Calculated properties

At the r²SCAN+rVV10 level, antipolar orthorhombic (Pbca) HfO2 with La on 6.25% of the cation sites and Mo on 3.12% of the cation sites (stress-free, one quasi-random Hf29La2MoO64 cell) shows an effective coordination number around O of 3.3 and an average first-shell bond length of O of 2.130 angstrom.